Pd2Au2In3Sn [Amm2] by MACE-MPA-0 (machine-learned potential) => formation energy -0.33 eV/atom